First-principles data

We ran ωB97M-V/SMD//B3LYP-D4 on the transition state in the aqueous oxidation of the Ge-H bond of GeH3-H by H2O2 with HF (3 further explicit waters, etchant at 1 mol/L, its parts already together, one-step oxidation; at this point: Ge-O forms, H-O forms, Ge-H breaks and O-O breaks) (remark: probably too high, as this functional overestimates saddles with a long O-O bond) and found that its WBI of the Ge–H bond to the leaving group is 0.63, its intrinsic atomic orbital partial charge on the central germanium atom is 0.49 e, its leaving-hydrogen IAO charge is 0.02 e and its Wiberg index of the developing Ge···O bond is 0.13.
When the transition state in the aqueous cleavage of the Ge-H bond of Ge(GeH3)3-H (a cluster model of germanium) by water (helped by NH3) (3 further explicit waters, etchant at 1 mol/L, direct path with no adduct; at this point: Ge-O forms, Ge-H breaks and H transfer) is calculated with ωB97M-V/SMD//B3LYP-D4, the WBI of the Ge–H bond to the leaving group is 0.29, the intrinsic atomic orbital partial charge on the central germanium atom is 0.32 e, the leaving-hydrogen IAO charge is -0.29 e and the Wiberg index of the developing Ge···O bond is 0.47.